oxygen vacancy in amorphous InGaZnO4, mean over samples by HISS + transition-state theory with r²SCAN prefactors (remark: a learned potential made the glass; not checked against measurements) -> effective activation energy of defect diffusion, charge state +2, 100 to 400 °C 1.54 eV